Simulation summary

compound; space group; case; method; result
Al5PtTi; P4/mmm, #123; neutral v_Al (12-fold site), 28-atom host supercell; DFT (LDA); electronic density of states near the Fermi level (within about 0.4 eV) 0.458 states/eV per atom
FeMnGe; P31m, #157; -; r²SCAN+rVV10; "electronic density of states near the Fermi level (within about 0.4 eV) 0.589 states/eV per atom; spin polarisation of the electronic states near the Fermi level -65.48 %; maximum site-projected spin moment 3.387 μB"
Ti3Ni; P63/mmc; -; DFT-r2SCAN; electronic density of states near the Fermi level (within about 0.4 eV) 1.284 states/eV per atom
Y6CoSn2; P31m; neutral Sn vacancy, 27-atom cell; DFT (LDA); electronic density of states near the Fermi level (within about 0.4 eV) 1.278 states/eV per atom